First-principles data

rev-vdW-DF2 run on reaction TiCpCl2* → TiCl2* + (Cp)* on Si-terminated C49-TiSi2(021) (axes a < c < b) (remark: a much lower path may exist; DFT didn't follow the whole path) finished: Ti-C distance in the transition state (breaking bond) = 3.21 Å, magnitude of the transition state's imaginary frequency (rigid slab) = 16 cm-1, net Bader charge on the adsorbate in the transition state = -0.35 e, zero-point correction to the forward barrier = -0.07 eV
optB88-vdW//rev-vdW-DF2 run on SiH(CH3)3 on the (111) surface of copper (remark: the same calculation in rev-vdW-DF2 missed its lab check on binding energies) finished: harmonic free energy of adsorption at 10 Pa (200 °C) = 0.48 eV, harmonic free energy of adsorption at 10 Pa (300 °C) = 0.70 eV, harmonic free energy of adsorption at 10 Pa (400 °C) = 0.92 eV
one-shot HSE06 on r2SCAN+rVV10 orbitals and geometries run on a free-standing (101) film of 8 cation layers cut from polar orthorhombic (Pca21) HfO2, polar axis c, with 3 × (O added as a peroxide) on each face per 36 Å² cell (remark: not checked against measurements; it may have no barrier to the lower form; only metastable) finished: change in ionisation energy from the bare film (from the bulk band edge, mean of both faces) = 1.21 eV
ωB97M-V//ωB97X-D3(BJ) run on gaseous AlHMe, name: hydrido(methyl)aluminium finished: Al 3p share of the orbital emptied by vertical ionization = 46 %, Al 3s share of the orbital emptied by vertical ionization = 27 %, H 1s share of the orbital emptied by vertical ionization = 11 %, C 2p share of the orbital emptied by vertical ionization = 8 %, share of the orbital emptied by vertical ionization that lies outside the free atoms' occupied shells = 7 %, root-mean-square radius of the orbital emptied by vertical ionization = 1.8 Å
r2SCAN+rVV10 run on bare Rh(111), reaction Et* + H* → C2H6 (ligand's removal by adsorbed hydrogen; following C2H6 → Et* + H*), 0.99 nm² cell (remark: r2SCAN+rVV10's magnetism here may be an artefact) finished: H-C distance at the transition state (a bond that the reaction forms) = 1.54 Å, H-Rh distance at the transition state (a bond that the reaction breaks, shortest of 3) = 1.64 Å, H-Rh distance at the transition state (a bond that the reaction breaks, longest of 3) = 2.58 Å, C-Rh distance at the transition state (a bond that the reaction breaks, shorter of two) = 2.22 Å, C-Rh distance at the transition state (a bond that the reaction breaks, longer of two) = 3.62 Å, lower bound on the transition state's imaginary frequency = 929 cm-1
r²SCAN run on non-crystalline In–Ga–Zn oxide with [In]:[Ga]:[Zn] = 1:2:1, H atom (neighbours Ga at 1.74 Å (which has 3 O), In at 1.90 Å (5 O); nearest O at 2.46 and 2.52 Å) at an O vacancy holding one H (charge +1; as H on metal; the missing O was bonded to 1 In and 2 Ga; nearest metals Ga at 1.9 Å, In at 2.0 Å, Ga at 2.9 Å, In at 3.1 Å and Zn at 3.3 Å) (remark: such values missed their lab check, which had only other elements; a learned potential made the glass; includes a lasting rearrangement of the glass) finished: quadrupole coupling C_Q of ²H = 0.074 MHz, field-gradient asymmetry η = 0.03
PBEsol on HSE06 geometries run on InGaZnO4 (P2/m, no. 10), Ga_Zn–V_In, Ga and Zn ordered in rows, charge -1, spin 1/2, on the In site with 6 O at a mean 2.19 Å, about Cs symmetry, nucleus: Ga with 5 O at 1.85 to 2.17 Å, 4.63 Å from the atom with the most spin, mean of 2 alike (remark: the isotropic part lacks core polarization) finished: isotropic ⁶⁹Ga hyperfine coupling a = -9.79 MHz, axial ⁶⁹Ga hyperfine coupling b (A∥ = a + 2b) = 0.45 MHz
rev-vdW-DF2 run on S substituting for one Si atom in the top layer of the Co/Si-terminated CoSi(100) surface, optimized geometry has S off its nominal site (remark: this method missed its lab check on pure metals) finished: segregation energy (from the like site 4.4 Å deep, negative if this site is favored) = -2.04 eV
RPBE//rev-vdW-DF2 run on reaction NiCp2* → Ni(Cp)* + (Cp)* on Ni/Si-terminated NiSi(111) precovered with 1.9 (Cp) per nm², in-plane cell area 1.54 nm² (remark: DFT didn't follow the whole path) finished: activation barrier from the adsorbed reactant = 1.87 eV
B2GP-PLYP-D3(BJ)//ωB97X-D3(BJ) run on gaseous MoH2Cl, name: chlorodihydridomolybdenum (remark: not checked against measurements) finished: vertical ionization energy = 8.91 eV, adiabatic ionization energy (the cation is rearranged) = 7.99 eV, vertical electron affinity = 1.15 eV, adiabatic electron affinity = 1.90 eV, anion vertical detachment energy = 2.60 eV
HSE06 on r2SCAN+rVV10 geometries run on van der Waals heterostructure of monolayer MoS2 on polar monolayer Ga2S3 (α-In2Se3 structure), 2×2/√3×√3 interface, twist θ = 30°, polar sheet strained to commensurability, its P away from MoS2, contact on its CN = 6 side (remark: not checked against measurements) finished: valence band offset (MoS2's edge minus the polar layer's) = 1.253 eV, valence band edge of MoS2 relative to the vacuum below the polar layer = -4.774 eV, conduction band offset (MoS2's edge minus the polar layer's) = 0.807 eV, conduction band edge of MoS2 relative to the vacuum below the polar layer = -2.599 eV
LDA run on P42/nmc-phase Hf0.5Zr0.5O2 with 3.12% Mg cation substitution, charge-compensated by vacancies on 1.56% of O sites, plus uncompensated vacancies on another 3.12% of O sites, unstressed, disorder represented by a single Zr16Hf15MgO61 quasirandom cell (remark: not checked against measurements; the tetragonal cell is distorted, and is tetragonal only on average; the cell is held, and may deform if free) finished: mean optical permittivity = 6.05